Simulation summary

crystal  case  method  largest Cl-B-O angle [degrees]
gaseous BCl3(OMe2)⁺  doublet, cation of: trichloro(dimethyl ether)boron  ωB97X-D3(BJ)  114